{"compound": "Y4SiGeTe2", "space_group": "P2/m", "system": "Te-site As (site 1 of 2), 1 in 8", "method": "HSE06", "electronic density of states near the Fermi level (within about 0.4 eV) [states/eV per atom]": 0.229}
{"compound": "Mg2LaZn4 intermetallic", "space_group": "I4/mmm", "method": "optB86b-vdW", "electronic density of states near the Fermi level (within about 0.4 eV) [states/eV per atom]": 0.488}
{"compound": "Y2PTe", "space_group": "Cmcm", "method": "PBEsol", "electronic density of states near the Fermi level (within about 0.4 eV) [states/eV per atom]": 0.383}
{"compound": "ordered NbAs0.375P0.625", "space_group": "Cmm2", "system": "neutral P vacancy defect (site 1 of 3), 32-atom cell", "method": "HSE12s", "electronic density of states near the Fermi level (within about 0.4 eV) [states/eV per atom]": 0.264}
{"compound": "Rh2NiInC", "space_group": "P4/mmm", "system": "neutral In vacancy, 30-atom cell", "method": "WC", "electronic density of states near the Fermi level (within about 0.4 eV) [states/eV per atom]": 0.503}
{"compound": "hafnium molybdenum platinum silicide HfMoPt4Si6", "space_group": "Pm", "system": "neutral O interstitial, 24-atom cell", "method": "r2SCAN", "electronic density of states near the Fermi level (within about 0.4 eV) [states/eV per atom]": 0.217}
{"compound": "Zr5BN4", "space_group": "I4/m", "system": "neutral Zr vacancy (next to 1 B and 5 N), 30-atom cell", "method": "HSE06", "electronic density of states near the Fermi level (within about 0.4 eV) [states/eV per atom]": 0.180}
{"compound": "calcium yttrium sulfide CaYS2", "space_group": "R-3m", "system": "Ca-site Ta, 1 in 7", "method": "r2SCAN", "electronic density of states near the Fermi level (within about 0.4 eV) [states/eV per atom]": 0.307}
{"compound": "zirconium niobium vanadium germanide ZrNbV2Ge2", "space_group": "P4mm", "method": "SCAN", "electronic density of states near the Fermi level (within about 0.4 eV) [states/eV per atom]": 0.460}
{"compound": "GaMo2C MAX phase", "space_group": "P6_3/mmc", "system": "Mo-site Ta, 1 in 16", "method": "r²SCAN+rVV10", "electronic density of states near the Fermi level (within about 0.4 eV) [states/eV per atom]": 0.548}
{"compound": "calcium iridium silicide CaIr2Si", "space_group": "I4_1/amd", "system": "Si-site Pb, 1 in 8", "method": "rev-vdW-DF2", "electronic density of states near the Fermi level (within about 0.4 eV) [states/eV per atom]": 0.474}
{"compound": "strontium platinum silicide Sr2Pt4Si3", "space_group": "C2", "system": "neutral He interstitial, 36-atom cell", "method": "HLE17", "electronic density of states near the Fermi level (within about 0.4 eV) [states/eV per atom]": 0.529}